HSE06 ΔSCF on r2SCAN+rVV10 geometries run on bare (111) face of Cu2O, N atom (bonded to 2 C and Hf) of intact adsorbed HfCp(NMe2)3, adsorption density 0.81 nm⁻² (remark: not checked against measurements; another termination may be more stable; the surface is metastable, as it has a lower form; partly dissociated, with a bond stretched by over 18%) finished: N 1s binding-energy shift relative to gas-phase HfCp(NMe2)3 (N bonded to 2 C and Hf), averaged over 3 atoms of this kind = 0.11 eV
HSE06 ΔSCF on r2SCAN+rVV10 geometries run on α-cristobalite SiO2(101) with 4.9 Q³ silanols/nm², N atom (in C7H12HfNO2; bonded to 2 C and Hf; accepting an H bond from O) of the adsorbed product of the step O-Hf(C5H5)(NMe2)2* + H2O2 → O-Hf(C5H5)(NMe2)(OOH)* + HNMe2 (earlier: HfCp(NMe2)3 binds at O-H and loses NMe2 as HNMe2), adsorption density 0.61 nm⁻² (remark: not checked against measurements; the product may have lower forms) finished: N 1s binding-energy shift relative to gas-phase HfCp(NMe2)3 (N bonded to 2 C and Hf), averaged over 3 atoms of this kind = 0.39 eV
PBEsol ΔSCF on r2SCAN+rVV10 geometries run on bare GaAs(110), N atom (bonded to 2 H and N) of intact adsorbed N2H4, coverage 0.74 per nm² (remark: not checked against measurements) finished: N 1s core-level shift (CLS) from the line of N with bonds to 2 H and to N in gas-phase N2H4 = -0.66 eV
r2SCAN ΔSCF run on wurtzite GaN, H interstitial defect adjacent to the N vacancy (H_i–V_N), charge +2, atom: N with 4 Ga at 1.88 to 2.00 Å, 3.2 Å from the defect (remark: such values missed their lab check; the H fills the vacancy) finished: N 1s core-level shift (CLS) referenced to the ideal bulk crystal = 0.97 eV, N 1s initial-state CLS vs. defect-free bulk = 1.01 eV, final-state relaxation contribution to the N 1s BE shift from the perfect-lattice value = -0.04 eV
r2SCAN ΔSCF on HSE06 geometries run on Al2O3 on GaN(0001), N atom (bonded to 3 Ga at 1.84 Å; 2.3 Å from the defect's centre; 6.4 Å into the GaN from the interface at the N face (000-1) of GaN) at a Ga vacancy (charge -3; 4.2 Å into the GaN from the interface at the N face (000-1) of GaN) in a stack (remark: atoms' shifts narrowly missed their lab check; one small model of the interface; the glass has partly ordered) finished: N 1s XPS chemical shift relative to the average binding energy inside defect-free GaN = -2.40 eV
PBEsol ΔSCF on r2SCAN geometries run on monoclinic ZrO2(010) slab contacted on both sides by TiN(001), with a surplus of 5.5 O atoms nm⁻², N atom (bonded to 5 Ti at 1.97 to 2.37 Å; 3.1 Å from the defect's centre; in the electrode's outer plane) at O on N's site (in the electrode's outer plane) in a stack (remark: atoms' shifts narrowly missed their lab check; one small model of the interface) finished: N 1s binding energy shift with respect to the same atom without the defect = 0.09 eV, initial-state N 1s binding energy shift relative to the same atom in the defect-free structure = 0.07 eV, final-state contribution to the N 1s core-level shift relative to the same atom without the defect = 0.02 eV
PBEsol ΔSCF on r2SCAN+rVV10 geometries run on bare (100) face of TiN, N atom (in C9H24N3Zr; bonded to 2 C and Zr, and to Ti of the surface; one of 2 alike) of the adsorbed product of the step Zr(NEtMe)4 → Zr(NEtMe)3* + NEtMe*, adsorption density 0.86 nm⁻² (remark: not checked against measurements; the product may have lower forms; the hole is probably overscreened in this small cell) finished: core-level N 1s binding-energy shift (relative to N bonded to 2 C and Zr in gaseous Zr(NEtMe)4, after adding the adsorbate-free surface's work function) = -0.80 eV
PBEsol ΔSCF on r2SCAN+rVV10 geometries run on p(2×1)-O/Mo(110) (0.5 ML, threefold hollow), N atom (in C2H6N; bonded to 2 C, and to 2 Mo of the surface) of reacted ZrCp(NMe2)3 (split into C9H17N2Zr (on Mo and O) and C2H6N (on Mo)), adsorption density 0.89 nm⁻² (remark: not checked against measurements; other products may be lower) finished: core-level N 1s binding-energy shift (relative to N bonded to 2 C and Zr in gaseous ZrCp(NMe2)3, a mean over 3 such atoms, after adding the adsorbate-free surface's work function) = 0.66 eV
r2SCAN ΔSCF on HSE06 geometries run on (0001) GaN capped with HfO2, N atom (bonded to 3 Ga at 1.85 to 1.86 Å; 0.0 Å from the defect's centre; 1.1 Å into the GaN from the interface at the N face (000-1) of GaN) at an N dangling bond (backed by three Ga) (charge -1; 1.1 Å into the GaN from the interface at the N face (000-1) of GaN) in a stack (remark: atoms' shifts narrowly missed their lab check; one small model of the interface) finished: N 1s binding energy shift with respect to the same atom without the defect = -2.04 eV
PBEsol ΔSCF on r2SCAN geometries run on HfSiO4 (space group I41/amd), N on O's site next to Si on Hf's site, charge +3, atom: N with 2 O at 1.46 Å, 1 Si at 1.85 Å and 1 Hf at 2.91 Å, part of the defect (remark: such values missed their lab check) finished: N 1s BE shift referenced to the nitrogen-on-oxygen defect with charge -1 = 7.75 eV
r2SCAN ΔSCF on r2SCAN+rVV10 geometries run on (0001) face of ruthenium with 25% of its hcp hollows filled by oxygen in a 2×2 superstructure, N atom (bonded to 2 C and Hf; N-C 1.40 to 1.46 Å, N-Hf 2.11 Å; one of 3 alike) of intact adsorbed Hf(NEt2)4, adsorption density 0.57 nm⁻² (remark: not checked against measurements) finished: core-level N 1s binding-energy shift (relative to N bonded to 2 C and Hf in gaseous Hf(NEt2)4, after adding the adsorbate-free surface's work function) = -0.11 eV, initial-state part of the N 1s shift (relative to N bonded to 2 C and Hf in gaseous Hf(NEt2)4, after adding the adsorbate-free surface's work function) = 1.84 eV, final-state (screening) part of the N 1s shift (relative to N bonded to 2 C and Hf in gaseous Hf(NEt2)4, after adding the adsorbate-free surface's work function) = -1.95 eV
HSE06 ΔSCF on r2SCAN+rVV10 geometries run on clean β-Si3N4(0001) surface, N atom (bonded to 2 C and Ti, and to Si of the surface; one of 3 alike) of intact adsorbed Ti(NMe2)4, adsorption density 0.67 nm⁻² (remark: not checked against measurements; the surface is metastable, as it has a lower form; at best metastable, as a reacted form is lower) finished: N 1s photoemission binding-energy shift ΔE_b from the N site bonded to 2 C and Ti in an isolated TDMAT molecule = 2.52 eV
HSE06 ΔSCF on r2SCAN+rVV10 geometries run on OH/H-terminated Si0.5Ge0.5(100) (OH on Si and H on Ge of each dimer, alternating sides along the row), N atom (in C8H25HfN4; bonded to H, 2 C and Hf) of reacted Hf(NMe2)4 (turned into C8H25HfN4 (with H from the slab, on O)), adsorption density 0.82 nm⁻² (remark: not checked against measurements; one random arrangement of the alloy; other products may be lower) finished: N 1s BE shift from N attached to 2 C and one Hf in TDMAHf vapor = 1.28 eV
PBEsol ΔSCF on r2SCAN+rVV10 geometries run on hydroxylated monoclinic ZrO2(-111), with 4.5 bridging OH per nm², N atom (in C4H12N2Zr; bonded to 2 C and Zr; accepting an H bond from O) of the adsorbed product of the step O-H* + O-Zr(NMe2)3* → (O)2Zr(NMe2)2* + HNMe2 (earlier: Zr(NMe2)4 binds at O-H and loses NMe2 as HNMe2), coverage 0.75 per nm² (remark: not checked against measurements; the product may have lower forms) finished: N 1s core-level shift relative to N bonded to 2 C and Zr in gas-phase Zr(NMe2)4 = -0.49 eV
PBEsol ΔSCF on r2SCAN+rVV10 geometries run on bare Co(0001), N atom (in C5H16NSi2; bonded to H and 2 Si, and to Co of the surface) of reacted SiMe3(NHSiMe3) (split into C5H16NSi2 (on Co) and CH3 (on Co)), coverage 0.68 per nm² (remark: not checked against measurements; other products may be lower) finished: core-level N 1s binding-energy shift (relative to N bonded to H and 2 Si in gaseous SiMe3(NHSiMe3), after adding the adsorbate-free surface's work function) = -0.17 eV
HSE06 ΔSCF run on Al0.25Ga0.75N coherently grown on (0001)-oriented GaN, N atom (bonded to 4 Ga at 1.98 to 2.15 Å and 1 Al at 2.21 Å; 4.9 Å from the defect's centre; 1.4 Å into the GaN from the interface at the Ga face (0001) of GaN) at an N vacancy (charge +3; 3.5 Å into the Al0.25Ga0.75N from the interface at the Ga face (0001) of GaN) in a stack (remark: atoms' shifts narrowly missed their lab check; one small model of the interface; the alloy is an ordered stand-in) finished: N 1s binding energy shift with respect to the same atom without the defect = 1.21 eV
HSE06 ΔSCF on r2SCAN+rVV10 geometries run on surface-hydroxylated bixbyite-structured In2O3(111) bearing 3.4 bridge-bonded OH per nm², N atom (in C4H13N2Si; bonded to 2 C and Si, and to In of the surface) of the adsorbed product of the step O-H* + SiH(NMe2)3 → O-SiH(NMe2)2* + HNMe2, adsorption density 0.56 nm⁻² (remark: not checked against measurements; the product may have lower forms) finished: N 1s core-level shift (CLS) referenced to N with 2 C and one Si as bonded neighbors in the free tris(dimethylamino)silane (3DMAS) molecule = -0.27 eV
CCSD(T) with a fixed core hole on r2SCAN+rVV10 geometries run on gaseous pyrrole, N atom (bonded to H and 2 C), isolated molecule finished: XPS chemical shift of N 1s vs. N bonded to 3 H in NH3(g) = 0.63 eV
RPBE ΔSCF on r2SCAN+rVV10 geometries run on bare Cu(111), N atom (in H3N2; bonded to 2 H and N, and to Cu of the surface) of the adsorbed product of the step N2H4 → NHNH2* + H* (N2H4 dissociates at a bond to H), coverage 1.14 per nm² (remark: not checked against measurements; the product may have lower forms) finished: work-function-corrected N 1s BE shift (adsorbate-free surface Φ added) relative to N bonded to 2 H and N in gas-phase N2H4 = -1.08 eV
HSE06 ΔSCF on r2SCAN+rVV10 geometries run on bare Si(100) in the p(2×2) buckled-dimer reconstruction, N atom (in C6H18N3Ti; bonded to 2 C and Ti, and to Si of the surface) of the adsorbed product of the step Ti(NMe2)4 → Ti(NMe2)3* + NMe2*, adsorption density 0.85 nm⁻² (remark: not checked against measurements; the product may have lower forms) finished: N 1s photoemission binding-energy shift ΔE_b from the N site bonded to 2 C and Ti in an isolated TDMAT molecule = 1.77 eV
PBEsol ΔSCF on r2SCAN+rVV10 geometries run on hydroxylated monoclinic HfO2(-111), with 2.3 terminal OH, 2.3 bridging OH and 2.3 H2O per nm², N atom (bonded to 2 C and Hf, and to Hf of the surface) of intact adsorbed Hf(NEtMe)4, coverage 0.76 per nm² (remark: not checked against measurements; at best metastable, as a reacted form is lower; a bond of the surface opens) finished: N 1s core-electron binding energy (CEBE) relative to that of N with 2 C and one Hf as bonded neighbors in the free TEMAH molecule = -0.11 eV
HSE06 ΔSCF on r2SCAN geometries run on hexagonal BN, H interstitial defect adjacent to a C substitutional on B (H_i–C_B), at the measured lattice, charge 0, atom: N with 2 B at 1.44 Å and 1 C at 1.48 Å, 1.5 Å from the defect (remark: such values missed their lab check) finished: N 1s core-level shift (CLS) referenced to the ideal bulk crystal = 0.42 eV
HSE06 ΔSCF on r2SCAN geometries run on wurtzite AlN (space group P6_3mc), N vacancy adjacent to a Zr substitutional on Al (V_N–Zr_Al), charge -2, atom: N with 3 Al at 1.85 to 1.88 Å and 1 Zr at 2.22 Å, 2.2 Å from the defect (remark: such values missed their lab check) finished: N 1s core-level shift (CLS) referenced to the ideal bulk crystal = -1.40 eV
PBEsol ΔSCF on r2SCAN+rVV10 geometries run on a-Al2O3 (7.2 OH/nm²), N atom (bonded to 2 C and Zr) of intact adsorbed ZrCp(NMe2)3, adsorption density 0.45 nm⁻² (remark: not checked against measurements; one small patch, and a learned potential made the glass; the surface is metastable, as it has a lower form; at best metastable, as a reacted form is lower; a bond of the surface opens) finished: N 1s BE shift relative to the average over 3 N atoms with 2 C and one Zr neighbor in free ZrCp(NMe2)3 molecules = 0.67 eV